Calculated properties

HSE06 on r2SCAN geometries run on amorphous mixed oxide of indium, gallium and zinc in the atomic proportions 3:2:1, Ga atom (bonded to 5 O; 3.22 Å from the defect) at an O vacancy holding one H (charge -1; as H on metal; the missing O was bonded to 1 In, 1 Ga and 2 Zn; nearest metals Ga at 1.8 Å, Zn at 2.1 Å, In at 2.4 Å, Zn at 2.7 Å and Ga at 3.2 Å) (remark: such values missed their lab check; a learned potential made the glass; it may ionize in a larger cell; metals trap two of the electrons, and in HSE06 such forms are almost never as stable as charge +1; the sign means little, as η is near 1) finished: quadrupole coupling C_Q of ⁷¹Ga = -7.9 MHz
HSE06 on r2SCAN geometries run on amorphous indium gallium oxide with an atomic In:Ga ratio of 1:2, Ga atom (neighbours O at 1.84, 1.85 and 1.85 Å; nearest metal Ga at 3.14 Å; 1.63 Å from the defect) with the most spin in its sphere at an O vacancy (charge +1; the missing O was bonded to 1 In and 2 Ga; nearest metals Ga at 1.6 Å, In at 1.8 Å, Ga at 2.6 Å, Ga at 3.3 Å and In at 3.4 Å) (remark: not checked against measurements; a learned potential made the glass; this method's Ga and In couplings were 30 to 70% too small in two measured radicals; the isotropic part lacks core polarization; this form is never the stable one in HSE06) finished: isotropic ⁶⁹Ga hyperfine coupling = 1416 MHz, principal ⁶⁹Ga hyperfine value (smallest in size) = 1349 MHz, principal ⁶⁹Ga hyperfine value (middle in size) = 1351 MHz, principal ⁶⁹Ga hyperfine value (largest in size) = 1547 MHz
r2SCAN with a full core hole run on amorphous mixed oxide of indium, gallium and zinc in the atomic proportions 3:1:1, O atom (of a hydroxyl; neighbours In at 2.18 Å (which has 6 O), In at 2.21 Å (6 O), In at 2.44 Å (6 O); H at 0.994 Å; 0.99 Å from the defect) at interstitial H (charge +1; as a hydroxyl; nearest metals Zn at 2.2 Å, In at 2.4 Å, In at 2.6 Å, Ga at 2.6 Å and In at 2.9 Å) (remark: such values missed their lab check; a learned potential made the glass) finished: shift of the onset of the O K-edge absorption (relative to the same atom without the defect) = 1.82 eV, shift of the centroid of the O K-edge absorption (relative to the same atom without the defect) = 1.19 eV
RPBE//rev-vdW-DF2 run on dissociation of adsorbed SiH2I2 into SiHI2* and H* on Si-terminated MoSi2(112) (tetragonal phase) bearing 2.4 (CH3)3CN per nm², surface cell area 1.65 nm² (remark: the barrier may be too low, as DFT didn't follow the whole path; the reactant is unbound in this method, so this means little) finished: activation barrier from the adsorbed reactant = 0.91 eV
r2SCAN+rVV10 run on clean Ru(0001) surface, gain peak (mostly the umbrella of CH3 bonded to N) in the infrared difference spectrum (after less before, reacting groups only, field normal to the surface, 20 cm-1 line width) of the step NMe2* → NMe* + CH3* (earlier: NMe2 is adsorbed alone), cell area 1.0 nm² (remark: not checked against measurements; the product may have lower forms) finished: infrared intensity gained (per cell, as that of one line of the same height) = 3.1 km/mol
PBEsol on HSE06 geometries run on ferroelectric orthorhombic hafnium(IV) oxide, substitutional Si impurity at the Hf site paired with a substitutional Mg impurity at the Hf site, q = -3, S = 1/2, approximately C1 symmetry (remark: the electron may be partly the host's own) finished: net spin on all the Hf atoms = 0.07 electrons, net spin on all the Mg atoms = 0.00 electrons, net spin on all the O atoms = 0.37 electrons, net spin on all the Si atoms = 0.56 electrons
PBEsol on HSE06 geometries run on β-trisilicon tetranitride in P63/m, substitutional Ti impurity at the Si site paired with a substitutional C impurity at the Si site, charge -3, spin 1/2, about C1 symmetry, nucleus: Si with 4 N at 1.67 to 1.76 Å, 3.32 Å from the atom with the most spin (remark: the isotropic part lacks core polarization) finished: isotropic ²⁹Si hyperfine coupling a = -30.4 MHz, axial ²⁹Si hyperfine coupling b (A∥ = a + 2b) = -1.59 MHz
r2SCAN with half a core hole run on amorphous mixed oxide of indium, gallium and zinc in the atomic proportions 2:1:1, O atom (neighbours Ga at 1.83 Å (which has 4 O), In at 2.13 Å (5 O), In at 2.16 Å (5 O)), defect-free, melt-quenched sample 7, broadened by 1 eV, energy scale aligned to the experimental peak of ZnO (remark: such values missed their lab check; a learned potential made the glass) finished: onset of the O K-edge absorption (where the cross-section reaches 0.25 Mb) = 531.90 eV, centroid of the O K-edge absorption (over 528 to 548 eV) = 538.74 eV, peak energy of the O K-edge absorption (1st of 4 peaks) = 533.7 eV, peak energy of the O K-edge absorption (2nd of 4 peaks) = 536.1 eV, peak energy of the O K-edge absorption (3rd of 4 peaks) = 538.1 eV, peak energy of the O K-edge absorption (4th of 4 peaks) = 545.2 eV
r2SCAN meta-GGA run on amorphous Ga-Zn oxide (Ga:Zn = 1:5), O atom (bonded to 1 Ga and 3 Zn; 3.73 Å from the defect) at interstitial H (charge -1; as a hydroxyl; nearest metals Zn at 2.5 Å, Zn at 2.5 Å, Zn at 3.3 Å, Zn at 3.4 Å and Zn at 3.6 Å) (remark: such values missed their lab check; a learned potential made the glass; it may ionize in a larger cell; metals trap two of the electrons, and in HSE06 such forms are almost never as stable as charge +1) finished: quadrupole coupling C_Q of ¹⁷O = 2.65 MHz, field-gradient asymmetry η = 0.40
r2SCAN+rVV10 run on Sn_5 cluster supported on a MoTe2 monolayer, most favorable adsorption geometry found, cluster unreacted with the surface (remark: this method missed its lab check) finished: binding energy per atom against isolated adatoms (positive if bound) = 1.46 eV, energy to detach one atom as an isolated adatom = 1.96 eV, binding energy per atom against free atoms (positive if bound) = 2.66 eV, energy to split into adsorbed clusters of 3 and 2 atoms = 2.25 eV
r2SCAN+rVV10 run on Pt(111), with a quarter layer of O in fcc hollows (2×2), etch step *Pt + *OH + HCl(g) → *Pt-Cl + H2O(g) (HCl turning OH into H2O; once the site has reacted with 1 HCl), 1.07 nm² cell (remark: not checked against measurements; no saddle was found; the barrier from the intact adsorbed state is unknown) finished: activation barrier (from the start of the path) = 0.00 eV
optB88-vdW//rev-vdW-DF2 run on Ru(cyclo[CCHCHCHCHCH])(chd) adsorbed on Al/Ru-terminated RuAl(110), chd: 1,3-cyclohexadiene (remark: the same calculation in rev-vdW-DF2 missed its lab check; an adsorbate's ring lies on the surface, and has nearly left its metal) finished: formation energy (against Ru(s), CH4(g) and H2(g)) = 10.90 eV
r2SCAN meta-GGA run on amorphous indium gallium oxide with an atomic In:Ga ratio of 1:5, O atom (bonded to 2 In and 2 Ga; 3.92 Å from the defect) at interstitial H (charge -1; as H on metal; nearest metals Ga at 1.6 Å, Ga at 1.9 Å, Ga at 2.6 Å, Ga at 2.9 Å and Ga at 3.0 Å) (remark: not checked against measurements; a learned potential made the glass; usually not the lowest form at this charge; without the cell's charged background, about 0.2 eV higher per unit of positive charge; with the core hole its sign may differ) finished: initial-state O 1s binding-energy shift (relative to its element's mean in the defect-free film) = -0.17 eV, initial-state O 1s binding-energy shift (relative to the same atom without the defect) = -0.08 eV
r2SCAN-D4//ωB97X-D3(BJ) run on gaseous AsH(NEtMe)2, name: bis(ethylmethylamino)arsine (remark: not checked against measurements; the ion is at best metastable) finished: adiabatic electron affinity = -0.23 eV, anion vertical detachment energy = 0.95 eV
PBE0-D3(BJ)//ωB97X-D3(BJ) run on protolysis of Pt(MeCp)Me3 with CH3SH in the gas phase, yielding Pt(CH3S)(CH3)3 + MeCpH, MeCpH: 1-methylcyclopentadiene (remark: the same calculation in ωB97M-V missed its lab check on activation energies; the saddle lies below the separated products; part of the path wasn't followed, so the barrier may be higher) finished: activation enthalpy at 298 K (from separated reactants, singlet path) = 20.4 kJ/mol
HSE06 hybrid DFT run on wurtzite aluminium nitride, substitutional Zr impurity at the Al site paired with a substitutional Hf impurity at the Al site, charge -1, spin 1/2, about Cs symmetry, nucleus: Zr with 5 N at 2.11 to 2.67 Å, part of the defect and with the most spin (remark: hardly checked against measurements for such a metal; much of the isotropic part may be the PAW potential's error; the isotropic part is numerically unsure by about 3 MHz; the orbital term is left out, and may be large; the isotropic part lacks core polarization) finished: isotropic ⁹¹Zr hyperfine coupling a = -0.09 MHz
r2SCAN+rVV10 run on clean (110)-oriented InP surface, Cl atom (in Cl5Si2; bonded to Si; one of 5 alike) of reacted Si2Cl6 (split into Cl5Si2 (on P) and Cl (on In)), θ = 0.68 nm⁻² (remark: other products may be lower) finished: bond length Cl-Si = 2.05 Å, height above the adsorbate-free surface's top heavy atom = 2.3 Å
rev-vdW-DF2 run on bare rutile TiO2(110), ordered monolayer of the alcohol C12H26O (R-OH → RO* + H*, R = dodecyl, H* on a surface anion), areal density 3.49 nm⁻², 2-molecule supercell (remark: sensitive to the slab's thickness; protons moved, so the layer isn't quite the equation's product) finished: number of gauche bonds in the tails = 0 per cell, mean number of bonds to the surface = 1 per molecule, mean bond length from the molecule's O to the surface's Ti = 2.08 Å
HSE06 on r2SCAN geometries run on amorphous gallium zinc oxide with an atomic Ga:Zn ratio of 5:1, Ga atom (bonded to 4 O; 3.07 Å from the defect) at an O vacancy holding one H (charge +1; as H on metal; the missing O was bonded to 3 Ga; nearest metals Ga at 1.6 Å, Ga at 2.0 Å, Ga at 3.0 Å, Ga at 3.1 Å and Zn at 3.3 Å) (remark: such values missed their lab check; a learned potential made the glass; includes a lasting rearrangement of the glass) finished: quadrupole coupling C_Q of ⁷¹Ga = -27.4 MHz
rev-vdW-DF2 run on the reaction CH3O* → CH3* + O* on Co/Si-terminated CoSi2(110) (remark: this method missed its lab check) finished: activation barrier from the adsorbed reactant = 1.30 eV
harmonic transition-state theory on RPBE//rev-vdW-DF2 run on the reaction Rh(EtCp)(chd)* → Rh(chd)* + (EtCp)* on Rh(211) precovered with 7.9 NH per nm², 1.78 nm² cell, chd: 1,3-cyclohexadiene (remark: only an estimate, as no saddle converged; may be too fast, as any rise to the separated fragments isn't counted) finished: log10 of the reaction probability per collision from the gas (300 °C, if the layer doesn't block it) = -36.3
HSE06 on r2SCAN geometries run on amorphous indium zinc oxide with an atomic In:Zn ratio of 5:1, In atom (bonded to 5 O; 2.05 Å from the defect) at an O vacancy (charge +2; the missing O was bonded to 3 In; nearest metals In at 1.9 Å, In at 2.0 Å, In at 2.2 Å, In at 3.7 Å and In at 3.9 Å) (remark: such values missed their lab check, which had only other elements; a learned potential made the glass) finished: quadrupole coupling C_Q of ¹¹⁵In = -376 MHz
r2SCAN on r2SCAN+rVV10 geometries run on porous organosilicate glass (SiCOH) with two methyl groups to three Si (modelled as Si27C18O45H54), reaction Si-CH3 + CH3OH → Si-OCH3 + CH4 of one molecule with one Si-CH3 bond, at one 1.85 Å bond picked for a low product, with the attacked Si bonded to 3 O and 1 C, and the leaving C to 3 H and 1 Si at angles of 111°, 111° and 112° to the bond (remark: the same calculation in r2SCAN+rVV10 missed its lab check on reaction energies; the glass is a bond-switching model) finished: reaction energy (from the free gas and the empty glass, with the by-product removed to the gas, negative if favourable) = -1.23 eV
r2SCAN+rVV10 run on hydroxylated rutile SnO2(110) with 4.7 terminal OH and 4.7 bridging OH per nm², reaction O-H* + Sn(iPr)(NMe2)3 → O-Sn(iPr)(NMe2)2* + HNMe2 (first ligand exchange), 1.29 nm² surface cell (remark: this method missed its lab check on barriers; a barrierless path may exist; a lower path may exist; other bonds change too; sensitive to the slab's thickness) finished: reverse barrier (from the adsorbed products) = 0.61 eV, overall barrier (largest rise from any state to a later one, desorption included) = 0.61 eV
PBEsol ΔSCF on r2SCAN geometries run on Mo(110)/m-HfO2(010)/Mo(110) MIM structure with 5.6 added oxygen atoms per nm², O atom (bonded to 1 Hf at 2.10 Å and 3 Mo at 2.11 to 2.29 Å; 2.2 Å from the defect's centre; 1.5 Å into the monoclinic HfO2(010) from the electrode's outer plane) at an O vacancy (1.7 Å into the monoclinic HfO2(010) from the electrode's outer plane) in a stack (remark: atoms' shifts narrowly missed their lab check; one small model of the interface; the oxide's binding energies are probably too high) finished: core-level O 1s binding energy (from the Fermi level, calibrated to one measured line) = 531.03 eV
RPBE//rev-vdW-DF2 run on decomposition of *Ir(CH2CHCH2)3 to *Ir(CH2CHCH2)2 and *CH2CHCH2 on CO-modified Ir(211) (CO coverage 7.7 nm⁻²), surface cell area 1.82 nm² (remark: the reactant is unbound in this method, so this means little) finished: activation barrier from the adsorbed reactant = 0.67 eV
rev-vdW-DF2 run on surface reaction Co(CO)4(ads) + O(ads) → Co(CO)3(ads) + CO2(ads) on Co(0001) (remark: this method puts whole depositions too far uphill; a ligand is bound by another atom than usual) finished: reaction energy (each species adsorbed separately) = 1.12 eV
rev-vdW-DF2 run on amorphous SiO2 with 4.1 OH per nm², band of the antisymmetric C-H stretch of CH2 bonded to C and N (mixed with the symmetric C-H stretch of CH3 bonded to C; the higher in wavenumber of 2 such; one mode per cell) at the reacting site before the step (O)2Hf(NEtMe)2* + H2O → (O)2Hf(NEtMe)(OH)* + HNEtMe (earlier: Hf(NEtMe)4 binds at O-H and loses NEtMe as HNEtMe, then the grafted group loses NEtMe as HNEtMe to another O-H), 1.5 nm² cell (remark: such values missed their lab check in r2SCAN+rVV10; one small patch, and a learned potential made the glass) finished: harmonic wavenumber = 2948 cm-1
r2SCAN meta-GGA run on amorphous mixed oxide of indium, gallium and zinc in the atomic proportions 1:4:1, O atom (bonded to 1 In, 1 Ga and 1 Zn; to 1 In, 1 Ga and 2 Zn without the defect; 1.99 Å from the defect) at an O vacancy (charge +2; the missing O was bonded to 1 In and 3 Ga; nearest metals Ga at 2.1 Å, Ga at 2.2 Å, Ga at 2.3 Å, In at 2.5 Å and Ga at 3.1 Å) (remark: not checked against measurements; a learned potential made the glass; includes a lasting rearrangement of the glass; without the cell's charged background, about 0.2 eV higher per unit of positive charge; with the core hole its sign may differ) finished: initial-state O 1s binding-energy shift (relative to its element's mean in the defect-free film) = 0.19 eV, initial-state O 1s binding-energy shift (relative to the same atom without the defect) = 0.18 eV
DFT (PBEsol) run on copper in Fm-3m, Au solute atom at the (111) surface, unreconstructed stepped (332) slab, type-B close-packed step edge with a triangular microfacet, terraces 11.7 Å across, 7.6 Å of step per Au impurity, with Au on an outermost-layer Cu site at the centre of the terrace taken as zero (remark: not checked against measurements) finished: site energy (in place of a step-edge Cu atom) = -0.03 eV, site energy (in place of a top-layer Cu atom at the step's foot) = 0.23 eV, site energy (attached to the step as an adatom, with the extra Cu atom at the bulk's energy) = 0.32 eV, site energy (as an adatom on the terrace, with the extra Cu atom at the bulk's energy) = 0.96 eV
one-shot HSE06 on r2SCAN+rVV10 orbitals and geometries run on freestanding (001)-oriented monoclinic HfO2 (P21/c) thin film with a thickness of 6 cation layers, 2×1 cell, bare, 1 Ta on Hf sites and 1 N on O sites per 53 Å² cell, dopants in the second cation layer (remark: the same calculation in r2SCAN+rVV10 missed its lab check) finished: segregation energy from the film's middle (negative if favorable) = -0.130 eV per Ta
HSE06 on r2SCAN+rVV10 geometries run on polar orthorhombic ZrO2 (space group Pca2_1) with 3.12% of the cations replaced by Al and 1.56% of the anions replaced by H, σ = 0, one Zr31AlO63H SQS supercell, coherent polarization reversal with polar/spacer layer exchange (remark: not checked against measurements) finished: switching barrier = 38.2 meV per formula unit